Computed values

Within r2SCAN ΔSCF on r2SCAN+rVV10 geometries, an N atom (bonded to 2 H and C, and to Si of the surface) of intact adsorbed aniline on adsorbate-free β-Si<sub>3</sub>N<sub>4</sub>(10-10) (coverage = 0.76/nm2) (remark: its lab check passed, but had no case like this; at best metastable, as a reacted form is lower; a bond of the surface opens) is found to have a N 1s core-level binding energy (CLBE, from the surface's pre-adsorption vacuum level, aligned to one measured peak) of 408.61 eV, a nitrogen 1s core-electron binding energy shift (ΔCEBE) from the same level in the substrate of 5.10 eV, a ΔBE_initial(N 1s) vs. substrate peak of 4.13 eV and a final-state (screening) contribution to the N 1s binding energy shift from the substrate line of 0.97 eV.